formula, symmetry, case, theory, result
AlNi, #12, -1.5% biaxial strain in the (001) plane, DFT (LDA), density of states within about 0.2 eV of the Fermi level 0.380 states/eV per atom
Pb2S3, #148, -, DFT-r2SCAN, calculated band gap 0.26 eV
CH7N7O4, #7, at 4.5 GPa, HSE06+D3, longest distance from N to its first shell of neighbours 1.358 Å; change in volume -14.76 %
CsAsH, C2/m, -, SCAN, hole mass (harmonic mean over directions) 0.572 m_e
C7H8N4Te, P21, at 3 GPa, HSE06+D3, density 2.492 g/cm³; mean distance to the nearest neighbour 1.205 Å; shortest distance from H to its first shell of neighbours 1.026 Å; longest distance from H to its first shell of neighbours 1.090 Å; change in volume -17.90 %
C7H8As2O2, #9, -, r2SCAN+D3(BJ), volume 10.8 Å³ per atom
Na2Ga2SeTe3, Fmm2, "+2.4% biaxial strain in the (010) plane, other dimensions held", DFT (LDA), hole mass (harmonic mean over directions) 0.495 m_e
Co3Cu5Pt4, #156, -, PET-OMat-S (machine-learned potential), volume 13.2 Å³ per atom